Q: What does PBEsol give for the InVSe2 (11-20) surface in P-6m2, #187 (4.9 Å thick film)?
A: The surface energy σ is 0.88 J m-2.

Q: What does BEEF-vdW give for the Rb2YScS4 (11-20) surface in P-3m1, #164 (7.8 Å thick film) (remark: doubtful: it includes the strain energy of another functional's geometry)?
A: The surface energy σ is 0.51 J m-2.

Task: estimate the optB88-vdW result for the Nb4Mo (110) surface in I4/m, #87 (10.3 Å thick film) (remark: doubtful: it includes the strain energy of another functional's geometry).
Answer: surface energy σ 2.66 J m-2

Q: What does PBEsol give for the MnCoPtGa (110) surface in F-43m, #216 (8.4 Å thick film)?
A: The surface energy σ is 1.93 J m-2.

Task: estimate the AM05 result for the (100) surface of Ti2PdNi2 in P4/mbm (10.1 Å film) (remark: doubtful: it includes the strain energy of another functional's geometry).
Answer: surface energy σ 2.61 J m-2

Task: estimate the PET-OMAD-S+D3(BJ) (machine-learned potential) result for the In2GaP2As (010) surface in Cm, #8 (10.2 Å thick film).
Answer: surface energy σ 0.92 J m-2

Q: What does MACE-MPA-0 (machine-learned potential) give for the NbCo (010) surface in Pnma, #62 (7.9 Å thick film)?
A: The surface energy σ is 2.24 J m-2.

Q: What does SevenNet-l3i5 (machine-learned potential) give for the La4HfAs5 (100) surface in I4, #79 (4.7 Å thick film)?
A: The surface energy σ is 0.94 J m-2.

Task: estimate the r2SCAN+rVV10 result for the B2 iron monosilicide (110) surface (5.8 Å thick film) (remark: doubtful: it includes the strain energy of another functional's geometry).
Answer: surface energy σ 2.34 J m-2

Task: estimate the r2SCAN result for the (110) surface of Ag2MnCr2S6 in C2/m (10.1 Å film).
Answer: surface energy σ 0.71 J m-2

Task: estimate the SevenNet-0 (machine-learned potential) result for the CaNiSb2 (100) surface in P4/nmm, #129 (6.5 Å thick film).
Answer: surface energy σ 0.48 J m-2

Task: estimate the r2SCAN result for the CoAg2Cu2 (001) surface in I4/mmm, #139 (9.0 Å thick film).
Answer: surface energy σ 1.11 J m-2

Task: estimate the r2SCAN result for the CaRuGa2 (11-20) surface in R-3m, #166 (10.5 Å thick film).
Answer: surface energy σ 1.34 J m-2

As measured, Nb (Im-3m) has a mean surface energy of 2.1 J/m² (high temperature, near melting point).
Q: What does HSE06 give for the niobium (10-10) surface in P63/mmc, #194 (9.4 Å thick film) (remark: doubtful: it includes the strain energy of another functional's geometry)?
A: The surface energy σ is 2.37 J m-2.

Q: What does HSE06 give for the Rb2MgCl2I2 (100) surface in I4/mmm, #139 (5.1 Å thick film)?
A: The surface energy σ is 0.15 J m-2.

Q: What does r2SCAN give for the YScInAl (110) surface in F-43m, #216 (10.0 Å thick film)?
A: The surface energy σ is 1.05 J m-2.

Q: What does vdW-DF-cx give for the (100) surface of Sr2Cu2ZnO2S2 in I4/mmm (7.9 Å film)?
A: The surface energy σ is 1.14 J m-2.

Task: estimate the r2SCAN+SOC result for the MoCuAl4 (101) surface in P4/mmm, #123 (6.7 Å thick film) (remark: doubtful: the cells may differ in a second way, such as a distortion that only some of them made, so their differences needn't come from the stated change).
Answer: surface energy σ 1.07 J m-2

Q: What does r2SCAN give for the (001) surface of cubic Zr2C in Fd-3m (7.0 Å film)?
A: The surface energy σ is 1.84 J m-2.

Task: estimate the PET-OMat-S (machine-learned potential) result for the ordered Hf0.25Zr0.5Ti0.25N (110) surface in P4mm, #99 (11.2 Å thick film).
Answer: surface energy σ 1.13 J m-2

Q: What does HSE06 give for the Ba2NiGe (11-20) surface in R3m, #160 (8.5 Å thick film) (remark: doubtful: it includes the strain energy of another functional's geometry)?
A: The surface energy σ is 0.51 J m-2.

Task: estimate the mBEEF result for the RuRh4 (001) surface in I4/m, #87 (3.8 Å thick film) (remark: doubtful: it includes the strain energy of another functional's geometry).
Answer: surface energy σ 2.61 J m-2

Task: estimate the r2SCAN result for the Zr2TaC2N (11-20) surface in P3m1, #156 (9.7 Å thick film).
Answer: surface energy σ 3.07 J m-2

Q: What does HSE06 give for the HfSnS2 (11-20) surface in R-3m, #166 (13.9 Å thick film) (remark: doubtful: it includes the strain energy of another functional's geometry)?
A: The surface energy σ is 0.67 J m-2.